[GGA-PBE] ordered ZnSe0.5Te0.5 in P3m1 (remark: without LO-TO splitting): ω_max(Γ) = 199 1/cm
[r²SCAN] Pb2ZrTiO6 in Fm-3m: average volume per atom = 13.3 A^3/atom